Calculated properties

- zinc-blende indium phosphide, Co at the In position, 1 in 16: TASK (remark: doubtful: the moment doesn't fit the electron count, so bands are partly filled on this k-mesh) total spin moment per cell 2.889 μ_B, maximum atom-resolved spin moment 2.246 μ_B